Computed values

## Ge/Si(001)-2×1 with its top layer made of Ge and nothing else adsorbed, reaction SiHCl* → SiCl* + H* (decomposition of an adsorbed fragment; the group's H moves to a surface Ge atom that is two bonds from its site) bridging the two atoms of one dimer (Ge and Ge), 2.36 nm² supercell
r2SCAN+rVV10 results
newly formed H–Ge bond distance in the final state: 1.54 angstrom